r2SCAN predicts that an O atom (bonded to 2 Ga and 1 Zn; 4.00 Å from the defect) at an O vacancy (charge +2; the missing O was bonded to 2 In and 2 Zn; nearest metals Zn at 2.1 Å, In at 2.3 Å, In at 2.3 Å, Zn at 2.4 Å and Zn at 3.5 Å) in a-In–Ga–Zn–O with cation ratio In:Ga:Zn = 2:1:3 (remark: not checked against measurements; a learned potential made the glass; without the cell's charged background, about 0.2 eV higher per unit of positive charge; with the core hole its sign may differ) has an initial-state chemical shift of the O 1s binding energy from its mean in the defect-free film of 0.57 eV and an initial-state chemical shift of the O 1s XPS binding energy from the same atom's defect-free value of 0.02 eV.
TASK predicts that a Ga dangling bond (backed by three As) with Ge in place of the Ga near the interface of Al2O3 on In0.5Ga0.5As(110) (0.8 Å into the In0.5Ga0.5As from interface 2, the lower (110) face of In0.5Ga0.5As against Al2O3) (remark: one site in one model; one charge is only metastable; the same calculation in HSE06 missed its lab check) has an energy of the +2/+1 transition level relative to the valence-band edge of In0.5Ga0.5As of -0.23 eV.
r2SCAN on HSE06 geometries gives substitutional Si on the B site neighboring substitutional C on the N site in BN (space group F-43m) (charge +1, spin 1/2, about C3v symmetry) (remark: probably depends on the cell's size) a total boron spin population of 0.01 electrons, a total carbon spin population of 0.18 electrons, a total nitrogen spin population of 0.77 electrons and a total silicon spin population of 0.04 electrons.
HSE06 ΔSCF gives a Si atom (bonded to 4 O at 1.62 to 1.86 Å; 2.3 Å from the defect's centre; 1.9 Å into the amorphous SiO2 from the interface) at an O vacancy (charge +2; 2.0 Å into the amorphous SiO2 from the interface) in a stack of SiO2/4H-SiC(11-20) interface (remark: atoms' shifts narrowly missed their lab check; one small model of the interface; atoms move off their sites; the frozen core made Si's shifts 12% too large in test molecules) a change in the same atom's Si 2p binding energy on introducing the defect of 2.28 eV.